Simulation summary

r2SCAN+rVV10 gives cubic OsSi (110)/orthorhombic PbZrO3 (100) a work of separation per unit area of 1.33 J/m^2, a minimum atom–atom distance between film and substrate of 1.61 Å and a dipole-induced potential shift at the interface of 1.41 eV.